DFT results

VMo3N4 in P-3m1 by PET-OMat-S (machine-learned potential) (remark: without LO-TO splitting) => top optical phonon 600 cm-1
Al3P2As in P3m1 by r²SCAN (remark: without LO-TO splitting) => top optical phonon 443 cm-1
cubic perovskite BaMoO3 in Pm-3m by MACE-MPA-0 (machine-learned potential) (remark: without LO-TO splitting) => top optical phonon 435 cm-1
Hf8O13 in R-3 by PBE (remark: without LO-TO splitting) => top optical phonon 740 cm-1
MgZnO2 in R-3m, uniaxial strain ε = +2% along [0001] by r²SCAN (remark: without LO-TO splitting) => top optical phonon 629 cm-1
KScTi2O6 in P4/mmm by MACE-MPA-0 (machine-learned potential) (remark: without LO-TO splitting) => top optical phonon 859 cm-1
TiSi in Cmmm by PBEsol (remark: without LO-TO splitting) => top optical phonon 366 cm-1
Au3AgIn in P3m1 by LDA (remark: without LO-TO splitting) => top optical phonon 184 cm-1